Within RPBE, a 3-atom Pt cluster on TiN(111), with a full layer of NH in the places of the next N (unreacted with the surface) (remark: the same calculation in r2SCAN+rVV10 missed its lab check; rests on an intact structure that is metastable against reacting with the surface; an idealized termination) is found to have an energy of the heaped or upright form less the flat-lying form of -0.69 eV.
Within r2SCAN+rVV10, the reaction O-H* + Ru(EtCp)(dmpd) → O-Ru(EtCp)* + Hdmpd (Ru(EtCp)(dmpd) = (2,4-dimethylpentadienyl)(ethylcyclopentadienyl)ruthenium) on β-Si3N4(0001) with 6.0 × 10¹⁴ cm⁻² OH and 6.0 × 10¹⁴ cm⁻² NH (in-plane cell area 1.50 nm²) (remark: this method missed its lab check on barriers; the slab has a lower form) is found to have an energy barrier with respect to the adsorbed state of 1.09 eV and a ΔE_TS (vs. separated reactants) of 0.08 eV.
the SiCl2I* → SiClI* + Cl* step on the Si-terminated RhSi(011) slab (MnP prototype, axes b < a < c) was studied in harmonic transition-state theory on rev-vdW-DF2 (remark: this method missed its lab check on barriers; the saddle has no imaginary mode on a rigid slab), where its lg(k_fwd/s⁻¹) at 200 °C equals 12.3, its lg(k_fwd/s⁻¹) at 300 °C equals 12.3, its lg(k_fwd/s⁻¹) at 400 °C equals 12.3 and its log10 of the backward rate constant in site⁻¹ s⁻¹ at 300 °C and unit coverages equals 6.6.
Within DD-PBE0 on HSE06 geometries, C at a substitutional site paired with Sb at a substitutional site in Si-I (charge 0, spin 1/2, about C3v symmetry, nucleus: Si with 4 Si at 2.35 to 2.37 Å, 5.63 Å from the atom with the most spin, mean of 3 alike) is found to have an atomic spin population (Voronoi partitioning) of 0.011 electrons.
ZrO2 in the polar orthorhombic Pca2_1 structure with Y replacing 6.25% and Sc replacing 6.25% of the cations, charge-balanced by vacancies on 3.12% of the O sites (zero external stress, random alloy modelled by one Zr28Y2Sc2O62 SQS) was studied in DFT-r2SCAN (remark: not checked against measurements; a more distorted form of the stress-free polar phase is lower), where its bulk modulus (Voigt–Reuss–Hill average) equals 200 GPa and its Hill shear modulus, G_H equals 89 GPa.
the reaction Ir(C2H4)2(Cp)* → Ir(cyclo[CCHCHCHCH])(C2H4)2* + H* on Ir(211) was studied in RPBE//rev-vdW-DF2 (remark: this method puts whole depositions too far uphill), where its surface reaction energy ΔE, each adsorbate in its own cell equals -2.12 eV.
gaseous AlBr3(CO) (name: tribromo(carbonyl)aluminium) was studied in ωB97M-V without VV10//ωB97X-D3(BJ), where its dipole moment equals 2.85 D.
a two-atom system of uncharged K and Pt in free space (head-on impact, CM-frame energies, lowest electronic state obtained) was studied in scalar-relativistic PBE0 (remark: not checked against measurements; lacks spin-orbit coupling, which matters here), where its classical turning point at 1 eV equals 1.846 Å, its classical turning point at 3 eV equals 1.735 Å, its classical turning point at 10 eV equals 1.551 Å, its classical turning point at 30 eV equals 1.339 Å and its classical turning point at 100 eV equals 1.080 Å.
Within DFT (LDA), Pca2₁ HfO2 (in-plane cell vectors of the polar phase's (111) plane scaled by +2% biaxial strain, own orientation of lowest energy) (remark: not checked against measurements) is found to have an energy relative to the polar orthorhombic Pca2_1 film of 0.0 meV per formula unit.
Within DFT-r2SCAN, Zr at the Al position paired with H in an interstitial position in alpha-Al2O3 (charge -2, C3 symmetry, local vibrational mode: the highest of 2, an asymmetric Al-H-Zr stretch) (remark: rough, as the stretch pulls hard on its neighbours) is found to have a deuterium isotopic shift Δν in the harmonic approximation (D substituted for the defect H) of -696.3 cm^-1 and a harmonic H/D frequency ratio with the defect's H replaced by D of 1.405.
the gas-phase dissociation BHMeCl⁺ → BMeCl + H⁺ was studied in ωB97M-V//ωB97X-D3(BJ) (remark: not checked against measurements), where its dissociation energy at 0 K equals 7.29 eV.
The reaction Cu* + Cl* + HCOOH(g) → Cu(HCOO)* + HCl(g) at a top Cu atom (originally bonded to 4 Cl) on CuCl2(001) (1.67 nm² cell) was studied in rev-vdW-DF2//r2SCAN+rVV10 (remark: not checked against measurements; a lower magnetic state may exist; its electronic state is in doubt), where its reaction energy for uptake of the ligand equals 0.62 eV.
O vacancy near the amorphous ZrO2/amorphous Al2O3 interface (at a depth of 0.6 Å in amorphous ZrO2 from interface 2, with 1 Al and 3 Zr nearest neighbors, E_F = E_VBM of a-ZrO2, relative to molecular O2) was studied in HISS (remark: one site in one model; a nearby site is lower; a lower state of another sort isn't counted; a lower structure may be missing; not checked against measurements), where its defect formation energy E_f for q = +2 equals -1.75 eV.
Within PBEsol ΔSCF on r2SCAN+rVV10 geometries, an N atom (in C6H19GaHfN3O2; bonded to 2 C and Hf; one of 3 alike) of the adsorbed product of the step Ga-O-H* + Hf(NMe2)4 → Ga-O-Hf(NMe2)3* + HNMe2 (earlier: GaMe3 binds at O-H and loses Me as CH4, then H2O replaces the grafted group's Me with OH, releasing CH4 (twice)) on (101) surface of α-cristobalite SiO2 with a single-silanol density of 4.9 nm⁻² (surface coverage 0.61 nm⁻²) (remark: its lab check passed, but had no case like this; the product may have lower forms) is found to have a N 1s BE (vs. E_vac of the adsorbate-free surface, one-point calibration to experiment) of 403.45 eV.
Within DFT-HSE06, F migration by the interstitial mechanism in Si2N2O (Cmc21) (path: the lowest for long-range travel along one line, charge -1) (remark: not checked against measurements) is found to have a lowest eigenvalue of the saddle-point elastic dipole tensor relative to the orientation-averaged ground state (positive for lattice expansion) of -8.0 eV, a middle principal value of the elastic dipole difference between the transition state and the orientational average of the ground state, positive for expansion of 3.2 eV and a highest principal value of the activation elastic dipole tensor (saddle point minus orientation-averaged ground state, positive for expansion) of 11.0 eV.
The reaction 1/2 O2(g) → O(surface) on initially bare NiAl(110), after adsorbing 17.3 O per nm² (0.92 nm² cell) was studied in rev-vdW-DF2//r2SCAN+rVV10 (remark: r2SCAN+rVV10 missed its lab check; a rebuilt layer, which a real surface needn't reach; r2SCAN+rVV10's magnetism here may be an artefact), where its integral reaction energy at this coverage, averaged from zero coverage equals -4.07 eV and its mean energy of reaction for raising the coverage from 13.0 per nm² to this value equals -4.47 eV.
Within DFT-HSE06, the polar orthorhombic Pca2_1 phase of ZrO2 with 12.5% of its cations replaced by Al plane by plane in adjacent planes normal to its a axis and 3.12% of its O sites vacant for charge compensation (Zr28Al4O62 supercell, zero stress) (remark: not checked against measurements; the polar phase is strongly distorted; the cell is held, and may deform if free) is found to have a mean high-frequency relative permittivity of 4.47.
Within LAK on r2SCAN geometries, an O atom (bonded to 2 Ga and 1 Zn; 3.91 Å from the defect) at interstitial H (charge -1; as a hydroxyl; nearest metals Ga at 2.3 Å, Zn at 2.5 Å, Zn at 2.8 Å, Zn at 2.9 Å and Zn at 3.0 Å) in amorphous gallium zinc oxide with an atomic Ga:Zn ratio of 1:1 (remark: such values missed their lab check; a learned potential made the glass; metals trap two of the electrons, and in HSE06 such forms are almost never as stable as charge +1; includes a lasting rearrangement of the glass) is found to have a C_Q(¹⁷O) of 3.99 MHz.
Within ωB97M-V/SMD//B3LYP-D4 with 12 explicit outer waters plus a DLPNO-CCSD(T) correction found without them, the aqueous equilibrium [Zn(H2O)6]²⁺ + C3H10N2 ⇌ [Zn(C3H10N2)(H2O)4]²⁺ + 2 H2O (ligand, in any protonation state: 1,3-diaminopropane) (remark: the same calculation in ωB97M-V/SMD missed its lab check; the method's mean absolute error on like measurements is 2.3 log units) is found to have a log10 K_assoc at T = 25 °C of 9.2.
the intermediate of the aqueous Si(OH)F2-OSiH3 + HF2⁻ reaction (Si–O cleavage, SiO2 cluster model) (1 further explicit water, etchant at 1 mol/L, associative path; at this point: adduct) was studied in B3LYP-D4/C-PCM, where its d(Si–O) for the bond to the leaving group equals 1.661 Å.
Within rev-vdW-DF2, the reaction Rh(acac)(cod)* → Rh(cod)* + acac* on Rh(111) precovered with 5.1 H per nm² (1.57 nm² cell, acac: acetylacetonate, cod: 1,5-cyclooctadiene) (remark: this method missed its lab check on clean surfaces' barriers; DFT didn't follow the whole path; an earlier saddle may be higher) is found to have an intrinsic activation energy of the surface step, from the adsorbed reactant of 0.34 eV and an apparent activation energy relative to the gas-phase reactant of -2.25 eV.
A Ga atom (neighbours O at 1.83, 1.85, 1.89 and 1.90 Å; nearest metal Ga at 2.66 Å; 2.74 Å from the defect) at an O vacancy (charge +2; the missing O was bonded to 1 In, 2 Ga and 1 Zn; nearest metals In at 2.4 Å, Ga at 2.5 Å, Zn at 2.5 Å, Ga at 2.7 Å and Ga at 3.3 Å) in amorphous InGaZnO4 of low density (5.53 g/cm³) was studied in HSE06 on r2SCAN geometries (remark: such values missed their lab check; a learned potential made the glass), where its C_Q(⁷¹Ga) equals -23.4 MHz and its asymmetry η_Q of the quadrupole coupling tensor equals 0.51.
A Ga atom (bonded to 6 O; to 4 O without the defect; 2.32 Å from the defect) at interstitial H (charge -1; as a hydroxyl; nearest metals Ga at 2.3 Å, In at 2.5 Å, In at 2.5 Å, In at 2.8 Å and Ga at 2.9 Å) in non-crystalline In–Ga–Zn oxide with [In]:[Ga]:[Zn] = 3:1:1 was studied in HSE06 on r2SCAN geometries (remark: such values missed their lab check; a learned potential made the glass; it may ionize in a larger cell; metals trap two of the electrons, and in HSE06 such forms are almost never as stable as charge +1; includes a lasting rearrangement of the glass), where its C_Q(⁷¹Ga) equals -12.1 MHz.
Within ωB97M-V without VV10//ωB97X-D3(BJ), gaseous BCl(NEt2) (name: chloro(diethylamido)boron) is found to have a dipole moment of 3.01 D.